## hydroxylated α-Al2O3(0001) surface bearing 15.3 bridging OH per nm², reaction O-H* + GeCl4 → O-GeCl3* + HCl (first ligand exchange), 1.37 nm² surface cell
r²SCAN+rVV10 results
highest occupied orbital energy E_HOMO of the unreacted slab (vacuum level at zero): -5.57 eV
slab LUMO energy relative to vacuum before the reaction step: -0.60 eV
highest occupied level of the slab relative to the vacuum level after the reaction and removal of any gaseous product: -6.11 eV
post-reaction slab LUMO (vs. vacuum, any volatile product removed): -2.79 eV

## Sn(CH3)4 + CH3OH → Sn(CH3O)(CH3)3 + CH4 (gas-phase protonolysis)
ωB97X-D3(BJ) results
length of the reacting Sn–C bond in the first reactant: 2.14 Å
Mayer bond order of the first reactant's reacting tin–carbon bond: 1.02
Sn partial charge in the first reactant (Hirshfeld scheme): 0.52 e
r(H-O) for the reacting bond of reactant 2: 0.96 Å
Mayer bond order of the reacting H-O bond in the second reactant: 0.98